Computed values

- C₅H₅O₂N₃ (space group P2₁/m, monoclinic): r2SCAN+rVV10 energy separation ΔE to the next valence band 0.06 eV
- La₅Co₂B₆ (space group R3̄m, rhombohedral): r2SCAN meta-GGA imaginary part of the interband dielectric function at 3 eV 17, imaginary part of the interband dielectric function at 5 eV 7.5
- Au2InGa (space group P21/m): r2SCAN meta-GGA R(450 nm) 79 %, R(550 nm) 80 %, R(633 nm) 80 %, R(650 nm) 79 %
- C21H16O (space group P-1): r2SCAN+rVV10 density-of-states mass of conduction electrons 6.8 m0, Nc at room temperature 4.4e+20 cm^-3, energy of the next conduction band above the lowest one 0.00 eV, effective mass of holes 4.5 m0, hole density-of-states effective mass 5.1 m0, effective density of states for holes at room temperature 2.9e+20 cm^-3
- Tl2SnGeI6 (space group P4mm): r2SCAN+rVV10 Tl 6s electron count per atom (filled states) 2.0, occupied Tl 6s band center relative to the valence band maximum -5.82 eV, Tl 6p electron count per atom (filled states) 0.8, Sn 5s electron count per atom (filled states) 1.9, occupied Sn 5s band center relative to the valence band maximum -6.41 eV, Sn 5p electron count per atom (filled states) 1.8
- Ba₃P₃I₂ (space group Pnma, orthorhombic): r2SCAN+rVV10 unscreened free-electron (Drude) plasma energy 1.23 eV, minimum unscreened plasma energy over polarizations 0.11 eV, ħω of the lowest plasmon 0.81 eV, onset of interband transitions 0.99 eV, transparency window width above the plasmon energy 0.18 eV, solar energy absorption of an opaque layer 79 %
- Ti₆Sn₂S (space group P6̄2m, hexagonal), 119Sn Mössbauer spectroscopy: r2SCAN meta-GGA Sn isomer shift relative to CaSnO₃ or SnO₂ 1.73 mm/s, Sn Mössbauer ΔEQ -1.37 mm/s, Vzz at the Sn nucleus 16.5 ×10²¹ V/m², EFG asymmetry parameter η at the Sn site 0.00
- PuHBr2 (space group R3m): r2SCAN+rVV10 basal-plane hole effective mass 46 m0
- PdSi (space group P4/nmm, tetragonal): r2SCAN meta-GGA DOS at EF 0.23 per eV per atom
- Sr₂Ga₇Al (space group P4̄m2, tetragonal): r2SCAN meta-GGA lightness (L*) 81, redness (a*) 1, b* (CIELAB color) -3, CIELAB chroma C* 4
- Tl2Ag2HfSe4 (space group C2/m): r2SCAN+rVV10 shifted to the HSE06 gap static index of refraction (electronic only) 3.20, optical dielectric constant 10.3, refractive index n (λ = 589 nm) 3.89, double refraction at long wavelengths 0.244, birefringence at 589 nm 0.789, direct absorption onset at α = 1 μm⁻¹ 1.27 eV
- MgCrRh2 (space group P4/mmm): r2SCAN meta-GGA volume 14.2 Å³ per atom